Computed values

| Formula | Space group | observed | Method | Remark | Calculated band gap [eV] |
|---|---|---|---|---|---|
| KCa2Tl | Fm-3m | - | DFT-HSE06 | - | 0.45 |
| LiLa4CoO8 | C2/m | - | DFT-HSE06 | - | 3.92 |
| PbThF6 | I41/amd | - | DFT-HSE06 | - | 6.60 |
| ferric arsenate | I4_1md | - | r²SCANh | - | 1.74 |
| NaPrTc2O6 | Pmn2_1 | - | r²SCANh | 4f levels left out | 2.35 |
| diamminenickel(II) chloride | Cm | - | HSE06+D3 | - | 4.26 |
| HfOSe | P4/nmm | - | DFT-HSE06 | - | 1.59 |
| Li2SrCaH6 | Fm-3m | - | DD-RSH-CAM with spin-orbit coupling | - | 3.26 |
| ZrTi2B2C | Cmmm | - | DFT-r2SCAN | - | 0.00 |
| dipotassium diselenide | P-62m | - | DFT-HSE06 | - | 1.68 |
| Hg11Te9 | P3m1 | - | DFT-r2SCAN | - | 0.00 |
| OsSbS | P21/c | band gap = 1.2 eV (thermal gap, from data above 700 K, resistivity vs temperature) | DFT-HSE06 | - | 1.87 |
| Li3Y3GaAl2 | P-62m | - | DFT-PBE | - | 0.00 |
| ThNiPb | F-43m | - | DFT-HSE06 | - | 0.48 |
| BaZnMnN2 | P4/nmm | - | DFT-r2SCAN | - | 0.34 |
| hexagonal molybdenum ditelluride | - | band gap = 1.0 eV (2H, bulk, indirect) | DFT-HSE06 | - | 1.20 |
| cuprospinel (copper ferrite) | - | - | r²SCAN+rVV10 | - | 0.00 |
| EuPdSb | Pnma | - | DFT-r2SCAN | - | 0.00 |
| LuY2O4F | R-3m | - | DFT-HSE06 | - | 5.48 |
| CuAu2TaTe4 | P-42m | - | DFT-HSE06 | - | 1.41 |
| NaMnAsO4 | Imma | - | r²SCAN+U | - | 2.27 |
| potassium hexachloroniobate(V) | P312 | - | DFT-HSE06 | - | 3.49 |
| Y2TeI4 | P2_1/m | - | DFT-HSE06 | - | 2.03 |
| NpTeSe | Immm | - | r²SCAN+rVV10 | - | 0.00 |